Simulation summary

rearranged form of bare monoclinic HfO2(001), then modified (added HCl: 0.9 per nm²), recoil ejection of Hf from the surface, kick along the outward normal to the Hf atom, which has 5 Hf-O and 1 Hf-Cl bonds to the surface and lies 1.97 Å below the highest atom, 1.06 nm² cell at 0 K, one trajectory after a recoil of 17.58 eV
functional: r2SCAN molecular dynamics
remark: may be off, as the trajectory didn't conserve energy well
potential energy gained by the system at time 112.3 fs: 11.15 eV
potential energy gained by the system at time 145.3 fs: 10.97 eV
potential energy gained by the system at time 182.8 fs: 11.83 eV
potential energy gained by the system at time 224.8 fs: 13.36 eV

bare Si(111), with adatoms and rest atoms (2×2), one impact of a neutral 50 eV Ar atom, incident along the normal, on a line that passes 1.28 Å from Si 1.3 Å below the top and 1.35 Å from Si 1.8 Å below the top, slab at 0 K, depths below the host's highest atom, negative above it
functional: r2SCAN molecular dynamics
remark: one trajectory, not a mean
potential energy gained by the system at time 23 fs: 15.42 eV
potential energy gained by the system at time 28.8 fs: 12.58 eV
potential energy gained by the system at time 58.7 fs: 25.39 eV
potential energy gained by the system at time 202 fs: 28.41 eV
potential energy gained by the system at time 328 fs: 23.14 eV
potential energy gained by the system at time 496 fs: 19.69 eV

uncovered TiN(100) substrate, one impact of a neutral 25 eV Ar atom, incident along the normal, on a line that passes 0.63 Å from N at the top and 1.49 Å from Ti 0.2 Å below the top, slab at 0 K, depths below the host's highest atom, negative above it
functional: r2SCAN molecular dynamics
remark: one trajectory, not a mean
potential energy gained by the system at time 41.2 fs: 14.05 eV
potential energy gained by the system at time 77.6 fs: 16.58 eV
potential energy gained by the system at time 99.6 fs: 14.65 eV
potential energy gained by the system at time 118.6 fs: 9.65 eV
potential energy gained by the system at time 149.9 fs: 8.63 eV
potential energy gained by the system at time 164.5 fs: 10.52 eV

initially clean Mo(100) with 1.3 S atoms added per nm², recoil ejection of S from the surface, kick along the outward normal to the S atom, which has 5 S-Mo bonds to the surface and is outermost, 0.79 nm² cell at 0 K, one trajectory after a recoil of 7.391 eV
functional: r2SCAN molecular dynamics
potential energy gained by the system at time 8.2 fs: 0.96 eV
potential energy gained by the system at time 17.5 fs: 2.86 eV
potential energy gained by the system at time 26.94 fs: 4.41 eV
potential energy gained by the system at time 41.97 fs: 5.73 eV
potential energy gained by the system at time 62.26 fs: 6.31 eV
potential energy gained by the system at time 87.19 fs: 6.65 eV